Computed values

Crystal  System  Functional  Remark  Nuclear quadrupole coupling constant C_Q of ¹⁷O [MHz]  η$_{Q}$
underdense amorphous InGaZnO$_{4}$ of density 4.75 g/cm³  O atom (bonded to 3 In and 1 Zn; 2.90 Å from the defect) at an O vacancy (charge 0; the missing O was bonded to 2 In and 1 Ga; nearest metals In at 1.5 Å, Ga at 1.9 Å, Zn at 3.0 Å, In at 3.1 Å and Ga at 3.4 Å)  r²SCAN  such values missed their lab check; a learned potential made the glass; includes a lasting rearrangement of the glass; the sign means little, as η is near 1  2.39  0.92